DFT results

Sr16Cu7CoO28 (P1) by r2SCAN+U → V/N 13.9 Å^3/atom
MnSc7W12O48 (P1) by PBE0 (remark: the magnetic order is undecided) → maximum atomic magnetic moment μ_max 3.33 Bohr magnetons, net magnetization 0.04 T
CaNbN₂ (101̄4) (R3̄m) by RPBE (remark: on (10−14), N next to Ca, H to Ca and N) → RPBE activation energy for NH₃ dissociation from the gas phase 0.15 eV, RPBE activation energy for NH₃* dissociation 0.53 eV, RPBE energy of the NH₃ dissociation transition state relative to the gas-phase molecule and clean surface 0.151 eV
Ti₇WCo₁₆Ge₈ (Fm3̄m) by DFT-r2SCAN → shear modulus μ 99 GPa, E 255 GPa
CuCdAlTe₃ (Cm) by DFT-HSE06 → calculated VBM–CBM gap 1.51 eV
half-Heusler LiZnAs (F-43m) by DFT-HSE06 → calculated VBM–CBM gap 1.51 eV; vs expt.: band gap 1.5 eV (direct)
AuSn₃Se₂ (001) (I4/mmm) by r2SCAN+rVV10 → E_vac − EF 4.12 eV
Ni4Al3Si (Im-3m), (211) surface, no spin by DFT-r2SCAN → E_vac − EF 4.70 eV
osarsite (OsAsS) (P2₁/c) by G0W0 with spin-orbit coupling → calculated VBM–CBM gap 1.47 eV; vs expt.: optical gap 1.3 eV (298 K, approximate, diffuse reflectance)
inverse perovskite Ba₃PbO (211) by r2SCAN+rVV10 → specific surface energy 0.68 J/m²
ThCr2Si2-type LaCo2Si2 (I4/mmm) by r2SCAN, from the Fermi surface → average unscreened plasma frequency 3.59 eV
Bi₂O₂Se (I4/mmm) by DFT-HSE06 → magnetization M 0.00 μB/atom
AgAl₃As₂Se₂ (P4̄m2) by DFT-r2SCAN → density 4.34 g/cc, decomposition energy ΔEd (compound minus competing phases) 19 meV atom⁻¹, cohesive energy 3.72 eV atom⁻¹
CaNb₄O₆ (P4/mmm) by DFT-HSE06 → magnetization M 0.00 μB/atom
hcp Eu by DFT-r2SCAN → density 5.91 g/cc, cohesive energy 2.17 eV atom⁻¹, total density of states (TDOS) at EF 1.593 per eV per atom; vs expt.: Eu (Im-3m): cohesive energy 42.4 kcal/mol; Eu (cubic, Im-3m): density 5.244 g/cm³
Sc₅SiTe₅ (C2/m) by r2SCAN+rVV10 → calculated VBM–CBM gap 0.00 eV
FeGe (010) (C2/m) by DFT-r2SCAN → specific surface energy 1.29 J/m²
Th2Al3Si (Pmm2), (110) surface by DFT-r2SCAN → specific surface energy 1.21 J/m²
W₂Si (I4/mcm) by DFT-r2SCAN → V/N 14.4 Å^3/atom
Cu₂MgSiSe₄ (Pmn2₁) by DFT-HSE06 → calculated VBM–CBM gap 2.10 eV
MnRh₄In₃ (111) (P4/mmm) by r2SCAN+rVV10 → specific surface energy 2.10 J/m²
CsYZnS₃ (Cmcm) by r2SCAN+rVV10 → V/N 26.7 Å^3/atom
Sr2GeO4 (I4/mmm), (001) surface by DFT-r2SCAN → valence band maximum below the vacuum level 3.88 eV
rock salt PbTe (311) (Fm3̄m) by DFT-r2SCAN → specific surface energy 0.30 J/m²